PBEsol ΔSCF on r2SCAN+rVV10 geometries gives a C atom (in C6H15HfN2; bonded to 3 H and N; one of 2 alike) of the adsorbed product of the step O-Hf(NEtMe)3* → O-Hf(NEtMe)(NMeCHMe)* + HNEtMe (earlier: Hf(NEtMe)4 binds at O-H and loses NEtMe as HNEtMe) on OH-terminated α-cristobalite SiO2(101) bearing 4.9 single Si–OH groups per square nanometer (adsorption density 0.61 nm⁻²) (remark: not checked against measurements; the product may have lower forms) a change in C 1s binding energy from its value for C bonded to 3 H and one N in tetrakis(ethylmethylamido)hafnium(IV) vapour of -0.19 eV.